1. Ge1 P2 Ru3 Sc3 in P-62m, No. 189: r²SCAN unscreened intraband plasma energy 3.88 eV, minimum Drude plasma frequency over polarization directions 1.35 eV, lowest-energy plasmon 20.73 eV, solar absorptance αs (opaque) 47 %, light transmittance τv of a 10 nm layer 27 %, bandwidth of hyperbolic dispersion 1.10 eV